Formula  Symmetry  Theory  Formation energy [eV per atom]
orthorhombic Ni₂Pd  Immm, orthorhombic  MACE-MPA-0 (machine-learned potential)  0.04